Simulation summary

r2SCAN+rVV10 run on vitreous LaAlO3, reaction La-O + H2 → La-H + H-O of one molecule with one La-O bond, at one 2.64 Å bond picked as typical, with the attacked La bonded to 7 O, and the leaving O to 2 Al and 1 La at angles of 92° and 113° to the bond, before the molecule comes (remark: a learned potential made the glass) finished: atoms-in-molecules (AIM) charge on the La undergoing attack = 2.14 e, QTAIM charge of the leaving O atom = -1.63 e
binary-encounter-Bethe (BEB) theory on Hartree-Fock orbitals with an ωB97M-V threshold run on gaseous Ga(vinyl)3, name: trivinylgallium (remark: not checked against measurements) finished: total electron ionization cross section at 10 eV = 0.0714 Å², total electron ionization cross section at 12 eV = 1.39 Å²
LC-ωPBE-D3(BJ)/SMD//B3LYP-D4 run on the aqueous cleavage of the Zr-O bond of ZrF3-OSi(OH)3 (a cluster model of a silicate of Zr) by acid hydrolysis with H3O⁺, 3 further explicit waters, etchant at 1 mol/L, hydrolysis (remark: this method missed its lab check; B3LYP-D4 and ωB97M-V disagree, so the saddle may be misplaced; the metal has fewer neighbors than in many solids, so may react far more easily than its film; the metal may hold too few waters; ωB97M-V's barriers on metals are below measured ones; forms with a further bridge, which can be much lower, were left out) finished: maximum Gibbs energy rise from the reactants or any minimum to a later transition state at 25 °C = 13.9 kJ mol⁻¹, log10 of the reaction rate per bond in 1/s from the Eyring equation at 25 °C with 1 M etchant = 10.4
r2SCAN+rVV10 run on hydroxylated α-cristobalite SiO2(101) (single silanols, 4.9 OH/nm²), band of the Mo-O stretch of O bonded to Mo (the lower in wavenumber of 2 such; one mode per cell) at the reacting site after the step O-SiMe3* + MoO2Cl2 → O-MoO2Cl* + SiMe3Cl (earlier: SiMe3(NMe2) binds at O-H and loses NMe2 as HNMe2), 1.6 nm² cell (remark: not checked against measurements; the product may have lower forms) finished: IR intensity per cell with the field normal to the surface = 32 km/mol
rev-vdW-DF2 run on hydrogen transfer to the surface (W(CH3)6* → W(CH2)(CH3)5* + H*) on tetragonal WSi2(112) with Si termination and an initial H adatom density of 7.2 nm⁻², 1.24 nm² cell (remark: this method missed its lab check on clean surfaces' barriers; any barrier to entering the layer is left out; only an estimate, as no saddle converged) finished: energy of the activated complex relative to the reactant in the gas phase = 0.06 eV
HISS run on monoclinic HfO2 in P21/c, Sn_Hf-H_i pair, net spin 1 μB at charge -2 and 0 μB at charge -3 (remark: one charge is never the lowest (negative U); the pair isn't bound at some charges; such values missed their lab check) finished: classical (Franck-Condon) emission energy for radiative electron capture at charge -2 = 0.20 eV, optical ionization energy (vertical) for electron detrapping from charge -3 = 2.87 eV
optB88-vdW//rev-vdW-DF2 run on reaction cyclo[CCHCHCHCH]* → cyclo[CCCHCHCH]* + H* on Al/Cu-terminated η2-CuAl(001) (axes b < c < a) (remark: the same calculation in rev-vdW-DF2 missed its lab check) finished: activation energy from the adsorbed reactant = 1.86 eV
optB88-vdW//rev-vdW-DF2 run on the reaction Mo(PhEt)2* → Mo(PhEt)* + PhEt* on Mo(110) precovered with 1.1 PhEt per nm², 1.75 nm² cell, PhEt: ethylbenzene (remark: the same calculation in rev-vdW-DF2 missed its lab check on clean surfaces' barriers; only an estimate, as no saddle converged) finished: activation energy from the adsorbed reactant = 1.08 eV
r²SCAN run on HfO2:Ce (Pca2₁, Ce on 12.5% of cation sites), clamped to the polar phase's (111) plane at -2% biaxial strain, in its own lowest orientation, one quasi-random Hf28Ce4O64 cell (remark: not checked against measurements) finished: energy relative to the polar orthorhombic Pca2_1 film = -0.4 meV per formula unit
HSE06 on r2SCAN geometries run on amorphous In-Ga-O with In:Ga = 1:2, O atom (bonded to 3 Ga at 1.81 to 1.91 Å), defect-free, quenched sample 7 (remark: such values missed their lab check; a learned potential made the glass) finished: NQCC C_Q for ¹⁷O = 4.98 MHz
RPBE ΔSCF on r2SCAN+rVV10 geometries run on Ru(0001), with a full layer of H in fcc hollows, C atom (in C16H41HfN4, which has no bond to the surface; bonded to 2 H, N and C; C-N 1.46 Å, C-C 1.53 Å; one of 5 alike) of reacted Hf(NEt2)4 (turned into C16H41HfN4 (with H from the slab, with no bond to the surface)), coverage 0.63 per nm² (remark: not checked against measurements; other products may be lower; the hole is probably overscreened in this small cell; a charge-transfer final state, so the main line may lie higher) finished: core-level C 1s binding-energy shift (relative to C bonded to 2 H, N and C in gaseous Hf(NEt2)4, a mean over 8 such atoms, after adding the adsorbate-free surface's work function) = 0.90 eV
PBEsol on r2SCAN geometries run on Ru2Al3 in I4/mmm, sodium impurity atoms dissolved, rich limits set by the pure elements or spontaneous vacancies, ignoring other compounds (remark: the same calculation in r2SCAN missed its lab check; this route is in doubt) finished: equilibrium activation energy Q for diffusion via Ru vacancies in the Ru-rich limit, measured from its lowest-energy site = 5.92 eV, equilibrium Ea for Al-vacancy-assisted diffusion from the ground-state site, Ru-rich = 2.99 eV, equilibrium Ea for Ru-vacancy-assisted diffusion from the ground-state site, Al-rich = 3.37 eV, equilibrium activation energy Q for diffusion via Al vacancies in the Al-rich limit, measured from its lowest-energy site = 6.03 eV
r2SCAN+rVV10 run on a free-standing (001) film of 6 cation layers cut from α-PbO2-type (Pbcn) GeO2, indexed on a 4.3 × 5.3 × 4.8 Å cell, 2×1 cell, with 2 H2O taken up on each face per 46 Å² cell (remark: not checked against measurements) finished: ECoN in cation layer 1 from the surface (mean of both sides) = 5.3, ECoN in cation layer 2 from the surface (mean of both sides) = 5.9, ECoN in cation layer 3 from the surface (mean of both sides) = 6.0
GGA-PBEsol run on diffusion of the F interstitial or interstitialcy along the Σ7 (21-30) twin boundary in WC-type TaN (remark: not checked against measurements) finished: migration barrier along [0001] = 1.62 eV, migration barrier along [4-510] = 4.09 eV, excess migration barrier over bulk for the easiest direction = -1.65 eV, migration barrier in the easiest direction minus the bulk's, plus the segregation energy = -5.72 eV
r²SCAN run on Ni2Si in Pnma, Cu diffusion via vacancies, on Ni's site, paired with a vacancy of Ni, axes b < a < c finished: Bader charge of Cu in the lowest-energy configuration = 0.04 e, magnetic moment of the copper atom in the minimum-energy configuration = 0 μ_B, ΔV_rel (ground state) = -3.1 Å^3, shortest Cu-Si distance in the lowest-energy state = 2.39 Å, shortest Cu-Ni distance in the lowest-energy state = 2.51 Å
r²SCAN run on amorphous In-Ga-Zn-O (In:Ga:Zn = 1:3:2), O atom (bonded to 1 In and 2 Ga; 2.91 Å from the defect) at an O vacancy with one H 3.9 Å away (charge -1; as H on metal; the missing O was bonded to 1 Ga and 3 Zn; the metals nearest to the vacant site are Ga at 1.6 Å, Zn at 1.6 Å, Ga at 2.0 Å, Ga at 3.2 Å and Ga at 3.3 Å) (remark: not checked against measurements; a learned potential made the glass; it may ionize in a larger cell; metals trap two of the electrons, and in HSE06 such forms are almost never as stable as charge +1; without the cell's charged background, about 0.2 eV higher per unit of positive charge; with the core hole its sign may differ) finished: O 1s BE shift (initial state only) vs. mean O BE of the defect-free film = -0.73 eV, O 1s binding energy shift in the initial-state approximation, relative to the same atom without the defect = -0.19 eV
r2SCAN molecular dynamics run on bare non-crystalline Al2O3, one impact of a neutral 35 eV Ar atom, incident along the normal, aimed at a point 0.1 Å from the middle of the widest gap between the top atoms, on a line that passes 0.60 Å from O 1.6 Å below the top and 1.78 Å from Al 1.7 Å below the top, slab at 0 K, depths below the host's highest atom, negative above it (remark: one trajectory, not a mean; a learned potential made the glass) finished: depth of the impinging particle after 32.8 fs of simulation time = 1.36 Å, depth of the impinging particle after 45.5 fs of simulation time = 1.87 Å, depth of the impinging particle after 101.2 fs of simulation time = 2.44 Å, depth of the impinging particle after 148.7 fs of simulation time = 1.62 Å, depth of the impinging particle after 202.8 fs of simulation time = -0.20 Å, depth of the impinging particle after 237.3 fs of simulation time = -1.42 Å
HSE06 on r2SCAN+rVV10 geometries run on freestanding (011)-oriented Hf0.5Zr0.5O2 thin film 8 cation layers thick, cut from the ferroelectric orthorhombic Pca2_1 phase, polar axis c, Hf and Zr in alternate planes, with 2 × (F⁻ added on the positive face and O replaced by F on the negative face) per 37 Å² cell (remark: not checked against measurements; the bare film is only metastable; it may have no barrier to the lower form; only metastable) finished: change in ionization potential relative to the bare film (from the bulk VBM, averaged over both surfaces) = -0.22 eV
r²SCAN run on low-density non-crystalline InGaZnO4 (mass density 5.53 g/cm³), In atom (bonded to 6 O; 3.60 Å from the defect) at an O vacancy holding two H (charge 0; as two H on metals; the missing O was bonded to 3 In and 1 Ga; nearest metals Ga at 1.9 Å, In at 2.3 Å, In at 2.4 Å, In at 2.8 Å and Zn at 3.3 Å) (remark: not checked against measurements; a learned potential made the glass; includes a lasting rearrangement of the glass; with the core hole its sign may differ) finished: In 1s BE shift (initial state only) vs. mean In BE of the defect-free film = -0.02 eV, In 1s binding energy shift in the initial-state approximation, relative to the same atom without the defect = 0.09 eV
transition-state theory on RPBE with r2SCAN+rVV10's prefactor run on isolated Ti adatom on Al(111) under 1.5% biaxial tensile strain (remark: not checked against measurements) finished: Γ_hop per path in the easiest direction at 25 °C = 2.1e+09 s⁻¹, Γ_hop per path in the easiest direction at 100 °C = 9.3e+09 s⁻¹, Γ_hop per path in the easiest direction at 250 °C = 4.9e+10 s⁻¹, Γ_hop per path in the easiest direction at 400 °C = 1.2e+11 s⁻¹
r2SCAN with HSE06 band edges + a polaron self-interaction correction run on tetragonal MgF2, Be_Mg center (remark: the host's gap may be too narrow) finished: trap level Et − Ev (1+/0) = 2.12 eV, trap depth Ec − Et (1+/0) = 7.34 eV
HSE06 at r2SCAN's lattice run on 4H-SiC in P63mc, F on C's site next to a vacancy of C, 4H polytype, charge +2, C1 symmetry, atom: the defect's F, with 2 Si as neighbours finished: ωE (stiffest axis, all other atoms clamped, 96-site cell, 1 k-point) = 307 1/cm
r2SCAN+rVV10 run on clean GaP(110), neutral Mg atom on Ga's site, 1.25 nm² cell finished: QTAIM charge of the Mg atom in the top atomic layer = 1.58 e, QTAIM charge of the Mg atom in the second atomic layer = 1.61 e, Bader charge of the Mg atom in the third atomic layer = 1.61 e, Bader atomic charge of Mg in the fourth atomic layer from the surface = 1.61 e, sixth-layer Mg Bader charge = 1.61 e
r²SCAN run on zinc-blende CdTe in F-43m, As on Te's site, charge -1, atom: Cd with 1 As at 2.59 Å and 3 Te at 2.89 Å, 2.6 Å from the defect finished: QTAIM atomic charge of Cd in the ground state = 0.57 e, shift in the QTAIM atomic charge of Cd from its value in the defect-free crystal = -0.03 e